DFT results

Pd₂LaMgSi (I4̄m2)
functional: DFT (r2SCAN)
volume: 20 Å³ per atom

CuPtBa₂ (Amm2)
functional: DFT (r2SCAN)
average DOS within approximately ±0.2 eV of the Fermi level: 0.646 states/eV per atom
average Fermi velocity: 4.241 10⁵ m/s
arithmetic mean of the Voigt and Reuss shear moduli: 14.55 GPa
VRH Young's modulus: 37.61 GPa
isotropic Poisson ratio (VRH): 0.292
vL (polycrystal): 2.624 km s⁻¹

AlAcK₂Se₄ (P2/m)
functional: hybrid DFT (HSE06)
calculated smallest valence-to-conduction band gap at the same k-point: 1.535 eV

Zn₄CdO₅ (C2/m)
functional: DFT (PBEsol)
elastic Debye temperature θD: 436.7 K

Cu₂RuZr (P4/mmm)
functional: DFT (PBEsol)
frequency of the lowest Γ-point optical mode (negative values denote imaginary frequencies): 146.9 cm^-1
phonon-limited basal-plane resistivity at 300 K: 12.01 μΩ-cm
phonon-limited resistivity along the c axis at 300 K: 17.16 μΩ-cm
λ: 0.096
electronic MFP λe (T = 300 K): 27.32 nm

CaAg2In (Fm-3m), at 1.5 GPa
functional: hybrid DFT (HSE06)
frequency of the lowest Γ-point optical mode (negative values denote imaginary frequencies): 71.26 cm^-1

Sn₄CuPd₂ (R3̄m), shear strain of +5.4% between the [0001] and [11̄00] directions
functional: rMS-RPBEl
average DOS within approximately ±0.2 eV of the Fermi level: 0.363 states/eV per atom

Mg₅Se₂Te₃ (R3m)
functional: PBEsol+D3(BJ)
hole eff. mass (directional harmonic avg.): 0.501 m_0

TlLaSTe (R3m)
functional: GW (G0W0 from r2SCAN)
calculated Eg: 2.6 eV

Sc₄PN₃ (Pm3̄m)
functional: HISS
bulk modulus B0: 172 GPa

SiO2 (I-42d), +3% uniaxial strain along [110], other dimensions held
functional: non-SCC DFTB (tight binding)
total energy per atom referenced to zero strain: 2.227 meV/atom
σ_uniaxial (tensile > 0): 1.688 GPa

MgCdSe2 (P1)
functional: DFT (r2SCAN)
volume: 27 Å³ per atom

Sn₆Si₃Ge (R3m), -1% [112̄0] uniaxial strain
functional: DFT (r2SCAN)
frequency of the lowest Γ-point optical mode (negative values denote imaginary frequencies): 31.83 cm^-1

HfAl3 (Pm-3m), at 12 GPa
functional: GW (G0W0 from PBEsol)
calculated Eg: 0.0 eV
experiment: HfAl3 (I4/mmm) at ambient pressure: band gap = 0 eV (metallic, no gap)

PbTiF6 (Fm-3m), on the lattice of CaTiF6
functional: hybrid DFT (HSE06)
calculated Eg: 4.5 eV

Sc₂CS (P6₃/mmc)
functional: PET-MAD-S 1.6 (machine-learned potential)
volume: 15 Å³ per atom

aluminium vanadate (P2/c)
functional: DFT (r2SCAN)
total (electronic + ionic) dielectric constant: 32

MgCd₄STe₄ (R3m)
functional: DFT (r2SCAN)
theoretical density: 5.136 g/cm³
mean nearest-neighbour distance: 2.738 Å
cell parameter a: 4.529 Å
lattice parameter c: 55.49 Å
average Mg-site bond length (4 nearest neighbors): 2.783 Å

PtVGe (P2₁/m), +4.5% (100) biaxial strain
functional: r2SCAN+SOC
calculated Eg: 0.0 eV

LaAl2B2 (P-3m1)
functional: hybrid DFT (HSE06)
calculated Eg: 0.0 eV

CsLiS (P63/mmc)
functional: DFT (r2SCAN)
hole eff. mass (directional harmonic avg.): 0.997 m_0

Sc₂GeSe₄ (R3̄m)
functional: DFT-LDA
remark: without LO-TO splitting
ω_max(Γ): 288 cm^-1

Si₂GeSn (P4̄m2)
functional: PET-OMAD-S (machine-learned potential)
volume: 24 Å³ per atom

Sr₄PN₃ (Cm)
functional: PET-OMAD-S (machine-learned potential)
E_form: -0.7 eV atom⁻¹

Zr2PdSi2 (Immm)
functional: MACE-MPA-0 (machine-learned potential)
E_form: -0.9 eV atom⁻¹

Rh₂ScCa (P4/mmm)
functional: DFT (PBEsol)
resistivity ρ at 300 K: 4 μΩ-cm

SrMg2Cu2 (I4/mmm)
functional: hybrid DFT (HSE06)
remark: without LO-TO splitting
ω_max(Γ): 243 cm^-1

SnHfGe₂O₈ (Cmmm)
functional: DFT (PBEsol)
hole eff. mass (directional harmonic avg.): 1.537 m_0
arithmetic mean of the Voigt and Reuss shear moduli: 109.2 GPa
VRH Young's modulus: 280.7 GPa
isotropic Poisson ratio (VRH): 0.285
vL (polycrystal): 7.082 km s⁻¹

cadmium hafnate (R3̄), +2.4% (101̄0) biaxial strain
functional: hybrid DFT (HSE06)
lattice parameter c: 15.36 Å
theoretical density: 8.312 g/cm³
mean nearest-neighbour distance: 2.087 Å
minimum first-shell distance around Hf: 2.039 Å
longest Hf bond length in the first coordination shell: 2.164 Å
out-of-plane strain normal to (101̄0): -2.051 %

CdTlNaSe₂ (C2/m)
functional: DFT (r2SCAN)
remark: without LO-TO splitting
ω_max(Γ): 195 cm^-1

CuIrRuTa (Pmmm)
functional: DFT-LDA
remark: doubtful: it includes the strain energy of another functional's geometry
E_form: -0.3 eV atom⁻¹

Ag₃Na₂KSbP (R3m)
functional: DFT (r2SCAN)
E_form: -0.4 eV atom⁻¹